C at the Σ5 (210)/[001] symmetric tilt GB in body-centred cubic Mo, one solute atom per 0.89 nm² by RPBE (remark: only its sign in r2SCAN was checked against measurements) -> change in ideal work of separation per segregant atom, Rice-Wang thermodynamic model, segregant at its most favourable site on either fracture surface (negative if embrittling) -0.18 eV